Calculated properties

Compound & Case & Theory & Remark & Built-in voltage (Φ$_{Bn}$,top − Φ$_{Bn}$,bottom)/q at D = 0 [V] \\
\hline
orthorhombic (Pca2_1) HfO$_{2}$(001) ferroelectric capacitor with W(110) electrodes at zero bias & 8 cation planes thick, bcc W strained to fit the film, abrupt single-domain model, polarization counted from cubic fluorite, with 1/2 O removed for each outermost cation at its top interface & TASK on r2SCAN+rVV10 geometries & not checked against measurements; such voltages were far off in lab checks, mostly with the wrong sign & -0.44 \\